Calculated properties

DFT (r2SCAN) predicts that bcc Mo Σ3 (111)[1-10] symmetric tilt grain boundary containing Sc solute (replacing Mo at the most open boundary site, coverage of one solute atom per 0.69 nm²) (remark: this method missed its lab check) has a dopant or impurity segregation energy, bulk Mo substitutional site as zero (negative if trapped) of -0.45 eV.